Compound	Symmetry	Case	expt.	Theory	Remark	Result
IrAgPtNiAl4	Pmmm	-	-	PET-OMat-S (machine-learned potential)	-	atomic volume 14 Å3/atom
CuAu-I InAlAs2	-	at 2 gigapascals	-	MACE-MPA-0 (machine-learned potential)	-	atomic volume 26 Å3/atom
In9GaPb2	P4/mmm	ε_biax = +0.5% in the (010) plane	-	BEEF-vdW	-	DOS within ~0.4 eV of E_F 0.503 states/eV per atom; strain energy per atom 0.331 meV atom⁻¹; average in-plane normal stress (+ tensile, − compressive) 0.327 GPa
CaNiF6	R-3	ε_biax = +2.4% in the (11-20) plane	-	PBEsol+U	-	strain energy per atom 2.562 meV atom⁻¹; average in-plane normal stress (+ tensile, − compressive) 1.287 GPa
CuAu-ordered InGaP2	P-4m2	-1.2% biaxial strain in the (001) plane	-	PBEsol	doubtful	static k value 14
TiNi5	C2/m	-	-	PBEsol	-	speed of sound (shear waves, polycrystal) 3.233 km s⁻¹; Debye temperature derived from elastic moduli 485.0 K
Fe3Al	Fm-3m	-2% biaxial strain in the (111) plane	unstrained Fe3Al (D03, Fm-3m): ordered moment 1.46 μB (for Fe, 298 K, A site, neutron diffraction)	PBEsol+SOC	-	DOS within ~0.2 eV of E_F 0.937 states/eV per atom; maximum site-projected spin moment 2.234 μB; maximum absolute local orbital moment 0.051 μB
Ag2HgGeSOTe2	P1	biaxially strained by +1% in the (001) plane, cell otherwise fixed	-	PBEsol	-	calculated bandgap energy 0.0 eV
Co2AlSi2	P-3m1	ε_biax = -1% in the (0001) plane	-	revTPSS	-	calculated bandgap energy 0.0 eV
Ga2PAs	Cm	ε_biax = +3% in the (010) plane	-	r2SCAN	-	length of lattice vector a 13.42 Å; unit-cell parameter b 3.879 Å; c-axis lattice parameter 7.011 Å; D_calc 4.535 g cm⁻³; mean NN distance 2.417 Å; d_min(As–first shell) 2.456 Å
Pb3P4	P-43m	-	-	r2SCAN	-	Poisson's ratio (Voigt–Reuss–Hill average) 0.255; aggregate compressional wave velocity V_P 3.127 km s⁻¹; speed of sound (shear waves, polycrystal) 1.793 km s⁻¹; Debye temperature derived from elastic moduli 196.2 K
PdNi8CuSn2	P3m1	-	-	r2SCAN+rVV10	-	DOS within ~0.4 eV of E_F 1.094 states/eV per atom